DFT results

orthorhombic CrAl in Imma, neutral chromium vacancy (VCr), 36-atom supercell / PBEsol (remark: doubtful) / density of states within about 0.4 eV of the Fermi level 0.757 states/eV per atom / spin polarisation near the Fermi level -3.17 % / net spin moment of the cell 2.411 μB / largest spin moment on one atom 1.475 μB
orthorhombic CoAg4Al3 in Pmm2, palladium-for-cobalt substitution (PdCo), 1 in every 4 substituted / PBEsol / density of states within about 0.4 eV of the Fermi level 0.423 states/eV per atom
A15 Mo3Al in Pm-3n, Cr substituting for Mo, 1 in 24 / PBEsol / density of states within about 0.4 eV of the Fermi level 0.451 states/eV per atom
rhombohedral RhPd3Te6 in R3, iron-for-palladium substitution (FePd) (site 2 of 3), 1 in every 12 substituted / PBEsol (remark: doubtful) / density of states within about 0.4 eV of the Fermi level 0.527 states/eV per atom
monoclinic ordered LaP0.25As0.25Sb0.5 in P2/m, sulfur-for-antimony substitution (SSb) (site 2 of 2), 1 in every 8 substituted / HSE06 / density of states within about 0.4 eV of the Fermi level 0.116 states/eV per atom
rhombohedral Ta2Nb2TiC5 in R3m, neutral tantalum-on-niobium antisite defect (TaNb) (site 1 of 2), 40-atom supercell / r2SCAN / density of states within about 0.4 eV of the Fermi level 0.313 states/eV per atom
tetragonal Mg2Hf2Ti in I4/mmm, lithium-for-magnesium substitution (LiMg), 1 in every 10 substituted / r2SCAN / density of states within about 0.4 eV of the Fermi level 0.755 states/eV per atom
Y8PTe4Se3 in R-3m, neutral Te-on-Y antisite (next to 3 Se and 3 Te), 32-atom cell / r²SCAN+SOC / density of states within about 0.4 eV of the Fermi level 0.349 states/eV per atom
trigonal ordered Ta2.5Nb1.5CN in P3m1, neutral carbon vacancy (VC) (site 2 of 2), 48-atom supercell / r2SCAN / density of states within about 0.4 eV of the Fermi level 0.414 states/eV per atom
B20 PtAl in P213, niobium-for-platinum substitution (NbPt), 1 in every 16 substituted / PBEsol / density of states within about 0.4 eV of the Fermi level 0.329 states/eV per atom
trigonal Y3PdNiCuAl3 in P3, neutral yttrium-on-aluminum antisite defect (YAl), 27-atom supercell / r2SCAN / density of states within about 0.4 eV of the Fermi level 0.610 states/eV per atom
ScPd2Ga in Fm-3m / r²SCAN+rVV10+SOC / density of states within about 0.4 eV of the Fermi level 0.479 states/eV per atom